Calculated properties

1. Sn₂GeSiO₈ [#35], -3.6% (010) biaxial strain, out-of-plane dimension fixed: PBEsol mean electron effective mass 0.29 m_e
2. WMoS₃Te [#156], biaxial ε∥ = -3%, (0001) plane: PBE+D3(BJ) mean electron effective mass 0.47 m_e
3. Li₈SiGeO₈ [#38], +0.8% axial strain in the [010] direction: PBE mean electron effective mass 0.64 m_e
4. Sc₂NF₂Br [#187]: PBEsol mean electron effective mass 3.61 m_e
5. PtS₂, 2D form: PBE mean electron effective mass 0.39 m_e
6. CdPtH₆ [#166]: PBE+D3(BJ) mean electron effective mass 0.33 m_e
7. W4S3Se4Te [Cm], +0.8% uniaxial strain along [010]: r2SCAN+D3(BJ) mean electron effective mass 0.44 m_e
8. PbSrSn₂O₆ [#123]: PBE mean electron effective mass 0.24 m_e
9. In3BP4 [P-43m]: PBE mean electron effective mass 0.28 m_e
10. calcium-ferrite-type CaCo₂O₄, -0.5% axial strain in the [100] direction: PBEsol mean electron effective mass 1.47 m_e
11. Ca₂ZrTiO₆ [#87]: LDA (remark: doubtful) mean electron effective mass 0.92 m_e
12. Pb₃SSeTe [#107]: PBEsol (remark: doubtful: the gap is so narrow that the bands may be inverted) mean electron effective mass 0.46 m_e
13. Ba₂ZrPbO₆ [#123], +1% (110) biaxial strain, out-of-plane dimension fixed: vdW-DF-C09 mean electron effective mass 0.27 m_e
14. ordered GaSe₀.₇₅S₀.₂₅ [#156], biaxial ε∥ = +1%, (0001) plane: PBE+D3(BJ) mean electron effective mass 0.12 m_e
15. Zn₂HfSiO₆ [#146]: PBE mean electron effective mass 0.35 m_e
16. AlNO₄ [#154]: PBEsol mean electron effective mass 0.55 m_e